Computed values

formula  symmetry  theory  remark  result
AgZnZr$_{4}$  Cmmm  PBE+D2  doubtful: it includes the strain energy of another functional's geometry  formation energy from the elements -0.13 eV atom⁻¹
HfSi$_{8}$Ti$_{4}$V$_{2}$Zr  Cmmm  AM05  -  density of states within about 0.4 eV of the Fermi energy 0.611 states/eV per atom